Computed values

We ran PBEsol on the (110) surface plane of tetragonal MnNb4Ta3 in P4/mmm (thickness t = 4.5 Å) and found that its surface energy per unit area is 2.5 J m⁻².
When the (010) surface plane of orthorhombic Ga2PdY in Cmcm (thickness t = 10.0 Å) is calculated with vdW-DF2 (remark: doubtful: it includes the strain energy of another functional's geometry), the surface energy per unit area is 0.9 J m⁻².